1. tetragonal Ru2Al3 (I4/mmm), Os2Al3-type, uniaxial tension along [110], other stress components relaxed: r2SCAN (remark: past the first instability in r2SCAN) length of the most stretched Ru–Al bond at 25% tensile strain 2.997 Å, length of the most stretched Ru–Al bond at 27.5% tensile strain 3.047 Å, length of the most stretched Ru–Al bond at 30% tensile strain 3.097 Å